Simulation summary

La5In2Si [Pbam]
functional: r²SCAN
shear modulus: 22.2 GPa
Young's modulus: 57.0 GPa
Poisson ratio: 0.28
density: 6.27 g/cm³
hydrostatic bulk modulus: 41.5 GPa
universal anisotropy index: 0.69